Formula	Symmetry	System	Theory	Result
BaTiS4	C2/c	+1% biaxial strain in the (100) plane	r2SCAN meta-GGA	longest S–neighbour distance in the first coordination sphere 2.231 Å; perpendicular strain ε⊥ along the (100) normal -0.727 %
YBi2S4Cl	C2/m	at 0.5 GPa	r2SCAN meta-GGA	longest S–neighbour distance in the first coordination sphere 2.734 Å; ΔV/V -1.393 %